Relaxed structures from a DFT study of interstitial O near the interface of SiO2 on the polar faces of 4H-SiC

They can include metastable forms and reference structures, such as a clean host or a free molecule. Learned potentials proposed many of the starting structures, and made any amorphous part.

A periodic cell (C182H16O127Si240), relaxed in HSE06:
565
Lattice="10.6704 11.089 0 -11.524 11.089 0 -0.8096 0.6209 25.9901" pbc="T T T"
C 4.042 4.628 0.531
C 3.619 15.727 0.516
C 3.155 7.623 0.645
C 2.727 18.724 0.645
C 0.956 5.3 0.743
C -4.96 6.869 0.724
C 6.139 6.86 0.721
C -2.846 9.036 0.711
C 8.253 9.031 0.716
C -3.591 12.144 0.74
C 7.521 12.136 0.747
C -6.654 12.739 0.74
C 4.495 12.724 0.652
C 0.532 16.391 0.733
C 1.858 2.39 0.812
C -1.101 3.054 0.811
C -1.925 6.071 0.815
C 0.168 8.293 0.817
C -5.817 9.828 0.812
C 5.29 9.817 0.794
C -8.812 10.56 0.803
C 2.303 10.561 0.769
C -0.692 11.206 0.778
C 10.401 11.204 0.79
C 1.446 13.471 0.768
C -1.529 14.141 0.792
C -4.514 14.977 0.799
C 6.59 14.983 0.792
C -2.353 17.155 0.81
C -0.262 19.379 0.823
Si 2.736 5.852 1.189
Si 3.187 13.988 1.24
Si 2.312 16.947 1.182
Si 4.861 8.086 1.346
Si -4.084 10.332 1.284
Si 7.018 10.328 1.287
Si -7.937 14.001 1.303
Si -5.805 16.217 1.315
Si 5.294 16.223 1.308
Si 0.582 3.586 1.418
Si -2.376 4.324 1.403
Si -0.24 6.588 1.449
Si -3.258 7.327 1.358
Si -6.238 8.093 1.353
Si 1.88 8.821 1.355
Si -1.134 9.503 1.384
Si -7.097 11.041 1.408
Si 4.019 11.045 1.368
Si -10.092 11.756 1.416
Si 1.016 11.752 1.388
Si -4.957 13.268 1.377
Si 6.155 13.267 1.361
Si 0.163 14.668 1.389
Si -2.804 15.407 1.397
Si -0.668 17.672 1.447
Si -3.684 18.408 1.358
Si 1.447 19.906 1.37
Si -1.561 20.588 1.394
Si -1.914 12.458 1.503
Si 9.187 12.457 1.518
C 2.738 5.844 3.14
C 2.313 16.934 3.133
C -3.233 7.322 3.241
C -6.233 8.075 3.234
C 4.866 8.073 3.227
C 1.894 8.807 3.24
C -4.077 10.316 3.202
C 7.022 10.314 3.201
C 4.023 11.038 3.246
C 6.155 13.242 3.245
C -7.926 13.996 3.209
C 3.183 13.988 3.166
C -5.81 16.201 3.212
C 5.288 16.203 3.205
C -3.659 18.407 3.24
C 0.601 3.614 3.29
C -2.375 4.361 3.274
C -0.233 6.574 3.301
C -1.111 9.524 3.265
C -7.082 11.035 3.276
C -10.073 11.759 3.289
C 1.03 11.758 3.266
C -1.937 12.479 3.338
C 9.161 12.479 3.35
C -4.946 13.242 3.258
C 0.18 14.698 3.267
C -2.801 15.446 3.269
C -0.66 17.659 3.298
C 1.464 19.893 3.253
C -1.538 20.61 3.273
Si 2.322 4.134 3.849
Si 4.436 6.343 3.834
Si -4.517 8.574 3.843
Si 6.581 8.572 3.84
Si 4.871 14.478 3.848
Si 1.903 15.215 3.823
Si 4.01 17.432 3.832
Si 0.194 1.899 3.941
Si -0.668 4.849 3.906
Si -3.672 5.598 3.861
Si 1.486 7.075 3.859
Si -1.527 7.808 3.894
Si -7.505 9.305 3.886
Si 3.595 9.31 3.87
Si 0.606 10.028 3.883
Si -2.384 10.753 3.904
Si 8.713 10.751 3.909
Si -5.367 11.518 3.877
Si 5.732 11.52 3.866
Si -8.357 12.27 3.884
Si 2.746 12.27 3.859
Si -0.229 12.985 3.923
Si -3.239 13.723 3.898
Si 7.858 13.726 3.899
Si -6.228 14.479 3.864
Si -1.091 15.932 3.896
Si -4.097 16.684 3.861
Si 1.058 18.159 3.861
Si -1.954 18.892 3.895
Si 0.177 21.114 3.896
C 4.445 6.344 5.734
C -4.515 8.567 5.74
C 6.583 8.566 5.737
C 4.878 14.471 5.745
C 1.91 15.215 5.733
C -4.089 16.685 5.75
C 4.019 17.433 5.733
C 0.192 1.9 5.81
C 2.333 4.13 5.751
C -0.664 4.853 5.78
C -3.664 5.598 5.75
C 1.487 7.075 5.752
C -1.52 7.81 5.774
C -7.498 9.303 5.774
C 3.6 9.306 5.761
C 0.614 10.031 5.776
C -2.381 10.756 5.782
C 8.716 10.755 5.786
C -5.362 11.506 5.765
C 5.736 11.507 5.756
C -8.35 12.263 5.778
C 2.75 12.263 5.759
C -0.234 12.987 5.795
C -3.235 13.722 5.776
C 7.862 13.723 5.776
C -6.219 14.471 5.758
C -1.089 15.938 5.772
C 1.06 18.161 5.753
C -1.946 18.896 5.774
C 0.186 21.118 5.786
Si 0.631 3.632 6.391
Si -2.378 4.364 6.377
Si 2.756 5.847 6.39
Si -0.223 6.581 6.374
Si -3.239 7.33 6.364
Si -6.218 8.067 6.376
Si 4.879 8.068 6.371
Si 1.901 8.8 6.389
Si -1.093 9.533 6.4
Si -4.088 10.278 6.4
Si 7.008 10.278 6.397
Si -7.067 11.026 6.4
Si 4.031 11.028 6.389
Si -10.051 11.758 6.414
Si 1.049 11.759 6.401
Si -1.951 12.485 6.386
Si 9.143 12.485 6.391
Si -4.945 13.227 6.384
Si 6.151 13.228 6.378
Si -7.919 13.984 6.398
Si 3.18 13.983 6.385
Si 0.208 14.718 6.379
Si -2.802 15.45 6.374
Si -5.801 16.202 6.365
Si 5.296 16.201 6.362
Si 2.33 16.932 6.384
Si -0.649 17.667 6.372
Si -3.666 18.417 6.363
Si 1.473 19.886 6.397
Si -1.521 20.62 6.404
C -0.213 6.584 8.247
C -3.236 7.335 8.238
C -2.794 15.447 8.25
C -5.799 16.202 8.244
C 5.298 16.202 8.243
C -0.64 17.672 8.245
C -3.663 18.423 8.235
C 0.642 3.631 8.264
C -2.368 4.359 8.252
C 2.758 5.844 8.283
C -6.211 8.065 8.268
C 4.886 8.065 8.263
C -9.192 8.798 8.283
C 1.906 8.799 8.277
C -1.087 9.537 8.281
C -4.084 10.281 8.289
C 7.013 10.281 8.285
C -7.064 11.022 8.293
C 4.034 11.023 8.282
C -10.047 11.76 8.299
C 1.052 11.761 8.289
C -1.948 12.481 8.256
C 9.147 12.481 8.26
C -4.944 13.216 8.263
C 6.152 13.217 8.258
C -7.912 13.976 8.292
C 3.185 13.976 8.281
C 0.218 14.719 8.255
C 2.331 16.932 8.279
C -1.515 20.625 8.284
Si -1.935 6.117 8.825
Si -1.483 14.195 8.845
Si -4.532 14.947 8.834
Si 6.564 14.948 8.834
Si -2.361 17.205 8.822
Si -1.058 3.107 8.851
Si 1.052 5.349 8.913
Si -4.933 6.833 8.888
Si -7.908 7.566 8.916
Si 3.189 7.567 8.913
Si 0.198 8.303 8.899
Si -2.8 9.047 8.903
Si -5.788 9.785 8.924
Si 5.309 9.785 8.916
Si -8.766 10.524 8.919
Si 2.332 10.524 8.909
Si -11.763 11.267 8.91
Si -0.664 11.267 8.905
Si -3.649 12.008 8.916
Si 7.446 12.008 8.914
Si -6.642 12.742 8.943
Si 4.455 12.743 8.935
Si -9.615 13.492 8.928
Si 1.484 13.492 8.92
Si -7.491 15.699 8.919
Si 3.607 15.698 8.915
Si 0.626 16.436 8.908
Si -5.359 17.921 8.884
Si -0.23 19.39 8.901
Si -3.229 20.136 8.901
C -1.041 3.093 10.708
C -1.93 6.122 10.67
C -1.465 14.181 10.703
C -4.536 14.935 10.682
C 6.561 14.937 10.681
C -2.356 17.209 10.668
C 1.056 5.344 10.819
C -4.927 6.831 10.781
C -7.9 7.568 10.818
C 3.199 7.567 10.814
C 0.199 8.295 10.786
C -2.797 9.046 10.795
C -5.783 9.785 10.825
C 5.315 9.783 10.816
C -8.765 10.525 10.804
C 2.334 10.524 10.794
C -11.763 11.275 10.798
C -0.663 11.274 10.794
C -3.64 12.011 10.823
C 7.455 12.012 10.82
C -9.613 13.5 10.83
C 1.487 13.499 10.823
C -7.481 15.698 10.822
C 3.616 15.698 10.818
C 0.63 16.432 10.814
C -5.351 17.916 10.775
C -0.229 19.384 10.788
C -3.225 20.133 10.792
C -6.64 12.74 10.868
C 4.458 12.741 10.86
Si -2.361 4.355 11.088
Si -2.786 15.442 11.085
Si -1.508 1.426 11.45
Si -5.321 5.093 11.382
Si -0.253 6.562 11.395
Si -3.211 7.3 11.384
Si 4.911 8.056 11.449
Si -9.196 8.799 11.415
Si 1.903 8.799 11.408
Si -1.078 9.542 11.39
Si -4.072 10.28 11.437
Si 7.025 10.28 11.432
Si -10.049 11.765 11.405
Si 1.053 11.763 11.397
Si -1.931 12.514 11.449
Si -4.912 13.252 11.448
Si 6.183 13.254 11.444
Si 0.183 14.711 11.449
Si -5.746 16.181 11.382
Si 2.343 16.933 11.448
Si -0.68 17.65 11.392
Si -3.636 18.387 11.381
Si -1.507 20.631 11.39
Si 0.607 3.623 11.455
Si 2.77 5.844 11.451
Si -6.191 8.061 11.459
Si -7.07 11 11.48
Si 4.03 10.999 11.467
Si -7.919 13.991 11.499
Si 3.18 13.99 11.493
C -2.35 4.339 12.81
C -2.775 15.424 12.807
C -5.271 5.081 13.257
C -0.276 6.532 13.295
C -3.189 7.269 13.278
C -9.212 8.796 13.287
C 1.891 8.794 13.279
C -1.07 9.556 13.258
C -4.068 10.28 13.323
C 7.03 10.279 13.317
C -10.042 11.767 13.259
C 1.064 11.762 13.25
C -5.695 16.166 13.258
C -0.704 17.619 13.29
C -3.612 18.354 13.274
C -1.501 20.645 13.257
C -1.509 1.453 13.422
C 0.57 3.627 13.405
C 2.794 5.859 13.355
C 4.938 8.046 13.379
C -6.17 8.057 13.397
C -7.068 10.983 13.401
C 4.035 10.979 13.384
C -1.929 12.54 13.424
C -4.892 13.264 13.377
C 6.203 13.267 13.373
C 0.148 14.715 13.398
C 2.367 16.948 13.351
C -7.934 14.011 13.458
C 3.166 14.008 13.454
Si -0.897 4.793 13.839
Si -3.452 5.436 13.784
Si -1.494 7.813 13.842
Si -1.321 15.88 13.834
Si -3.876 16.523 13.781
Si -1.92 18.901 13.839
Si -2.735 2.882 13.866
Si -6.531 6.3 13.91
Si 4.569 6.294 13.91
Si 1.432 7.073 13.89
Si 6.677 8.524 13.947
Si -10.474 10.045 13.874
Si 0.632 10.042 13.87
Si -2.357 10.773 13.923
Si 8.737 10.775 13.92
Si 2.749 12.23 13.948
Si -3.158 13.969 13.866
Si 1.002 18.16 13.887
Si 0.228 1.874 13.984
Si 2.254 4.197 14.037
Si -4.425 8.527 13.954
Si -7.533 9.219 14.023
Si 3.581 9.209 13.992
Si -5.343 11.517 13.966
Si 5.755 11.518 13.954
Si -8.357 12.237 13.957
Si -0.184 12.96 13.971
Si -6.165 14.5 13.95
Si 4.932 14.504 13.95
Si 1.832 15.284 14.03
C -2.372 4.406 15.125
C -2.794 15.496 15.122
H 1.276 7.152 15.338
H 0.838 18.231 15.334
O -6.276 6.17 15.536
O 4.814 6.15 15.539
O -1.553 7.942 15.471
O -10.426 10.214 15.516
O 0.688 10.205 15.514
O 8.743 10.515 15.55
O -1.976 19.033 15.468
O 0.424 1.658 15.643
O -4.1 8.563 15.584
O 7.004 8.562 15.577
O 3.399 8.906 15.599
O -7.756 8.956 15.64
O -2.352 10.51 15.553
O -5.437 11.526 15.584
O 5.655 11.531 15.57
O -8.572 12.12 15.586
O 2.552 12.097 15.578
O 0.044 12.747 15.624
O -5.993 14.709 15.578
O 5.107 14.723 15.579
O 1.586 15.573 15.646
O 1.998 4.482 15.654
Si -2.605 9.001 16.12
Si -3.027 20.094 16.116
H -2.39 4.447 16.21
Si -9.999 11.634 16.203
Si 1.127 11.62 16.203
H -2.81 15.543 16.206
Si -6.322 15.989 16.508
Si 4.789 16.012 16.502
H -1.05 12.932 16.928
H -0.698 1.774 17.089
Si 2.422 5.13 17.086
O 2.496 6.744 17.069
Si 3.196 8.209 17.053
Si -8.011 8.263 17.097
Si -5.276 11.845 17.146
Si 5.814 11.84 17.132
Si 2.007 16.239 17.069
O 2.051 17.85 17.053
O -4.044 12.872 17.313
O 7.037 12.876 17.311
O -7.629 15.64 17.389
O 3.482 15.669 17.385
O -4.8 5.293 17.637
O -5.24 16.338 17.648
O 4.653 8.133 17.729
O -2.35 8.948 17.687
O 4.478 12.55 17.728
O -6.608 12.561 17.737
O -2.766 20.046 17.684
O -6.564 8.224 17.799
O -9.891 11.493 17.801
O 1.239 11.471 17.804
O -1.427 12.721 17.792
O -5.012 10.424 17.887
O 6.094 10.412 17.856
O -1.075 1.569 17.952
O -9.043 9.09 18.029
O 2.284 9.136 17.989
O 1.528 4.605 18.328
Si -2.828 13.284 18.29
O 1.122 15.718 18.313
Si 8.182 13.267 18.382
O -2.763 14.902 18.448
O -2.378 3.801 18.51
Si 5.609 9.066 18.621
O -2.126 6.509 18.749
Si -5.516 9.088 18.657
O -2.565 17.579 18.67
Si -2.706 8.012 18.95
Si -9.65 10.309 18.905
Si 1.577 10.271 18.868
Si -3.113 19.081 18.927
O -4.317 8.084 19.057
Si -6.971 13.294 19.139
Si 4.165 13.313 19.125
O -4.715 19.181 19.076
Si -5.197 5.043 19.23
O -8.536 13.68 19.237
Si -5.627 16.102 19.245
O 2.617 13.737 19.268
O -6.043 14.558 19.433
O 5.112 14.569 19.384
Si -2.8 16.173 19.447
Si -2.39 5.088 19.497
O 0.222 9.691 19.495
Si 1.893 3.696 19.634
Si 1.526 14.855 19.634
O -0.385 21.109 19.63
H -6.264 5.921 19.697
O -3.127 12.561 19.703
H -6.665 17.014 19.719
O 7.739 12.57 19.774
O 4.836 9.548 19.941
O -6.24 9.556 20.009
O -3.869 5.25 20.131
O -8.624 10.632 20.128
O 2.519 10.686 20.137
O -4.271 16.296 20.107
O 0.528 3.004 20.162
O 0.175 14.152 20.164
O -2.058 8.667 20.267
O -6.609 12.225 20.28
O 4.564 12.253 20.266
O -2.446 19.65 20.265
Si 4.07 10.77 20.643
O -1.699 15.972 20.605
O -1.306 4.841 20.661
Si -0.821 9.598 20.711
Si -7.093 10.745 20.662
Si -1.436 20.777 20.808
O 2.465 4.599 20.881
O 2.065 15.817 20.854
O -1.321 11.08 21.074
Si -2.446 12.218 21.108
Si -0.505 3.576 21.283
O 9.219 10.963 21.287
Si 8.237 12.251 21.27
Si -0.858 14.756 21.26
O -1.544 2.439 21.731
O -1.835 13.576 21.716
O 1.091 6.628 21.769
O 0.664 17.851 21.755
O -0.15 8.937 22.021
O -3.577 11.513 22.072
O -0.663 20.133 22.076
Si 1.683 5.177 22.182
O -6.756 10.634 22.242
O 4.526 10.678 22.195
O 6.918 12.028 22.205
Si 1.282 16.405 22.154
O -4.659 12.422 22.355
O 0.433 4.162 22.485
O 0.045 15.377 22.463
Si 0.236 7.572 22.761
Si -0.219 18.756 22.767
Si 5.614 11.532 23.057
O -1.102 6.761 23.22
Si -5.735 11.469 23.18
O -1.526 17.889 23.222
O 2.546 5.423 23.525
O 2.137 16.646 23.503
O 4.786 12.67 23.823
O -2.27 4.457 24.134
O 1.165 7.867 24.055
O -6.57 12.422 24.112
O -2.687 15.558 24.119
O 0.725 19.054 24.053
O 3.655 14.793 24.236
O -1.342 2.031 24.349
O -6.028 6.002 24.341
O -7.161 8.22 24.301
O -4.412 8.214 24.32
O 3.927 8.184 24.293
O 2.345 10.099 24.346
O -4.95 10.589 24.25
O 6.133 10.649 24.294
O -1.81 13.111 24.331
O -7.359 14.757 24.289
O -6.459 17.075 24.339
O -4.865 19.333 24.312
O -8.718 10.171 24.387
O -2.381 10.348 24.383
O 8.671 10.387 24.359
O -11.143 11.188 24.375
O -0.019 11.264 24.351
O 2.197 12.657 24.377
Si -1.501 5.867 24.498
O -9.084 12.77 24.484
Si -1.925 16.972 24.486
Si -7.837 16.235 24.64
Si 3.246 16.274 24.624
Si -5.789 7.522 24.85
Si 5.303 7.509 24.847
Si -8.657 8.604 24.79
Si 2.431 8.552 24.786
Si -3.789 9.657 24.84
Si 3.642 13.294 24.754
Si 7.283 9.678 24.853
Si 1.481 11.318 24.917
Si -1.488 11.628 24.905
Si 9.6 11.623 24.919
Si -7.606 13.31 24.891
Si -9.658 11.336 24.958
Si -2.305 3.12 25.078
Si -2.76 14.212 25.055
O -0.1 5.648 25.325
O -0.521 16.762 25.31
O -2.528 6.766 25.376
O -4.123 13.247 25.354
O 7.015 13.228 25.362
O -2.965 17.857 25.369
H 0.977 3.026 25.709
H -0.661 8.866 25.713
H 4.454 10.446 25.692
H -6.669 10.471 25.712
H 0.555 14.098 25.664
H -5.296 15.577 25.695
H 5.814 15.594 25.688
H -1.084 19.959 25.719
